First-principles data

* Al_2 on clean α-Al2O3(0001), unreacted with the surface: r²SCAN+rVV10 (remark: this method missed its lab check) energy of the heaped or upright form less the flat-lying form -0.19 eV
* model structure 2 for the SiO2-on-Si(001) system, O atom (bonded to 2 Si at 1.64 to 1.71 Å with an angle of 134°; 2.8 Å from the defect's centre; 2.1 Å into the Si from the interface) at a regular Si-Si bond with added H (charge +1; 1.9 Å into the Si from the interface) in a stack: r²SCAN ΔSCF on HSE06 geometries (remark: atoms' shifts narrowly missed their lab check; one small model of the interface) O 1s binding energy shift with respect to the same atom without the defect 0.72 eV
* gas-phase dissociative electron attachment e⁻ + Nb(NtBu)H → Nb(NtBu)⁻ + H: CCSD(T)//ωB97X-D3(BJ) (remark: not checked against measurements; some of this molecule's thresholds have a large triples correction; spin-contaminated) thermodynamic threshold energy at 0 K 1.79 eV
* the gas-phase dissociation CuH(acac) → CuH + acac, acac: acetylacetonato: r²SCAN-D4//ωB97X-D3(BJ) (remark: not checked against measurements) BDE at 0 K 2.93 eV
* V2N (space group P-31m), Al on V's site, rich limits set by the pure elements or spontaneous vacancies, ignoring other compounds: PBEsol on r²SCAN geometries (remark: not checked against measurements) solution energy of Al under V-rich conditions, relative to bulk Al 1.28 eV, solution energy of Al under N-rich conditions, relative to bulk Al -0.40 eV
* Si-decorated Σ7(321)/[-111] STGB in bcc-Mo, 1.08 solute atoms per nm²: RPBE (remark: the same calculation in r2SCAN missed its lab check) lowest segregation energy E_seg,min with respect to the most stable solute site in bulk Mo (negative if bound) -0.91 eV
* COS adsorbed on bare cubic TaN(100), distorted, coverage 0.65 per nm², intact: rev-vdW-DF2 (remark: the thin slab distorts; the surface is metastable, as it has a lower form; a bond of the surface opens) shortest O_ads–Ta_surf bond distance 1.95 Å
* T-phase (P4mm) PbTiO3 (001) layer between two grounded Pt (001) contacts, 17 cation planes thick, ending in TiO2, fcc Pt strained to fit the film, abrupt single-domain model, with Zr in place of all the outermost cations at its top interface, polarized toward the top interface: PBEsol on r²SCAN+rVV10 geometries (remark: the same calculation in HSE06 missed its lab check; a band edge is near the Fermi level in r2SCAN+rVV10, so carriers may spill into the film) Φn (P pointing away from the interface) 0.85 eV, electron Schottky barrier height with polarization pointing toward the interface 1.55 eV, hole injection barrier at the electrode from which the polarization points away 0.87 eV, φBp at the interface where P points from the film into the electrode 0.18 eV
* Pca2₁ ZrO2 with 3.12% Ba on cation sites, compensated by vacancies on 1.56% of O sites, (111) film at -1% biaxial strain, one quasi-random Zr31BaO63 cell, single domain, axis 1 the long one and 3 along the polarization as counted from fluorite: LDA (remark: not checked against measurements) piezoelectric stress constant e33 -2.23 C/m2, piezoelectric stress constant e31 -1.10 C/m2, piezoelectric stress constant e32 -2.07 C/m2, piezoelectric stress constant e15 -0.14 C/m2, piezoelectric stress constant e24 0.69 C/m2
* amorphous InGaZnO4, In atom (bonded to 5 O; to 6 O without the defect; 2.62 Å from the defect) at interstitial H (charge +1; as a hydroxyl; nearest metals Ga at 2.5 Å, In at 2.6 Å, In at 2.7 Å, In at 2.9 Å and Ga at 2.9 Å): r2SCAN (remark: such values missed their lab check, which had only other elements; a learned potential made the glass; includes a lasting rearrangement of the glass) ¹¹⁵In nuclear quadrupole coupling constant (C_Q) 344 MHz, asymmetry parameter η of the electric field gradient tensor 0.58
* N-doped Pca2₁ Hf0.5Zr0.5O2 with N substituting on 3.12% of the anion sublattice and compensating O vacancies on 1.56% of O sites, stress-free, one quasi-random Hf16Zr16O61N2 cell, single domain, axis 1 the long one and 3 along the polarization as counted from fluorite: r²SCAN+rVV10 (remark: not checked against measurements) elastic constant C44 87 GPa, elastic constant C55 89 GPa, elastic constant C66 123 GPa
* AlP (space group F-43m, #216), P-site As at the (111) ISF, charge 0, relative to its site in the bulk: r²SCAN (VASP) (remark: not checked against measurements) relative energy of the site in a hexagonally stacked layer 0.4 Å from the fault centre towards the anion-terminated face -0.006 eV, site energy at 2.8 Å from the fault center toward the cation face (hexagonal stacking) -0.005 eV, site energy at 3.6 Å from the fault center toward the anion face (cubic stacking) -0.002 eV, site energy at 5.9 Å from the fault center toward the cation face (cubic stacking) -0.001 eV, site energy at 9.9 Å from the fault center toward the anion face (cubic stacking) 0.000 eV
* O-terminated TiN(111) (1 ML of O on the sites of the next N layer, with H on one third of the O atoms), Cl atom (bonded to Al; accepting an H bond from O) of intact adsorbed AlMe2Cl, coverage 1.08 per nm²: r²SCAN ΔSCF on r²SCAN+rVV10 geometries (remark: its lab check passed, but had no case like this; an idealized termination; the hole is probably overscreened in this small cell) Cl 2p3/2 BE (vs. EF, one-point calibration to experiment) 199.11 eV
* layered hexagonal AlN co-doped with 12.5 cat% Mg and 12.5 cat% Hf, held flat, stress-free, one quasi-random Al36Mg6Hf6N48 cell: r²SCAN+rVV10 (remark: not checked against measurements) unit-cell parameter a 3.379 Å, unit-cell edge c 4.253 Å
* YAG (Y3Al5O12) (space group Ia-3d), Ti on Al's site, on the 16a site with 6 O neighbours at a mean 1.92 Å: HSE06 (remark: this method missed its lab check on levels) emission bandwidth at 300 K for hole capture by a center of charge 0 0.75 eV
* Be (space group P6_3/mmc, #194), cleavage along the (0001) plane, cut between atomic planes 1.78 Å apart: r2SCAN traction at a rigid opening displacement of 0.15 Å 20.6 GPa, traction at a rigid opening displacement of 0.3 Å 32.7 GPa, traction at a rigid opening displacement of 0.45 Å 38.8 GPa, traction at a rigid opening displacement of 0.49 Å 39.1 GPa, traction at a rigid opening displacement of 0.6 Å 36.9 GPa, traction at a rigid opening displacement of 0.8 Å 27.2 GPa